DFT results

half-Heusler HfPtGe, +1.2% uniaxial strain parallel to [001] by DFT-r2SCAN => D_calc 12.78 g/cc, average nearest-neighbor distance ⟨d_NN⟩ 2.661 Å, shortest Pt–neighbor distance in the first coordination shell 2.661 Å, longest Pt bond length in the first coordination shell 2.661 Å, mean transverse strain ε_trans -0.436 %
SrBi₂In₂O₇ (R32, no. 155) by MS-PBEl => volume per atom 21 Å³ per atom
Ta₂Cr (P4/nmm, no. 129) by GAM (remark: without LO-TO splitting) => top zone-centre optical mode 306 1/cm
Zn2LaInSi (I4mm) by DFT-HSE06 => calculated bandgap 0.0 eV